[r2SCAN+rVV10//rev-vdW-DF2] the reaction Rh(CH2CHCHCH2)(Cp)* + O* → Rh(cyclo[CCHCHCHCH])(CH2CHCHCH2)* + OH* on Rh(100) (remark: this method puts whole depositions too far uphill; an adsorbate's ring lies on the surface, and has nearly left its metal): ΔEr (each adsorbed species calculated separately) = -0.65 eV
[rev-vdW-DF2] the reaction CO2* → CO* + O* on Ir(211) precovered with 7.3 CO per nm², 1.09 nm² cell (remark: not checked against measurements; the layer rearranges into a lower form than its reference; the layer rearranges into a higher form than its reference, and a lower one may exist; the layer has a lower arrangement that the search missed): ΔEr (each adsorbed species calculated separately) = -0.68 eV
[r2SCAN+rVV10//rev-vdW-DF2] the reaction HCO* → CH* + O* on Al-terminated D023-ZrAl3(110) (remark: not checked against measurements): ΔEr (each adsorbed species calculated separately) = -2.22 eV
[rev-vdW-DF2] CCHCHCO(ads) → CHCHC(ads) + CO(ads) on Pt(111) (remark: not checked against measurements): ΔEr (each adsorbed species calculated separately) = -0.48 eV
[r2SCAN+rVV10//rev-vdW-DF2] SiBrI3* → SiBrI2* + I* on the Mo/Si-terminated (110) surface of tetragonal MoSi2 (remark: not checked against measurements): ΔEr (each adsorbed species calculated separately) = -0.85 eV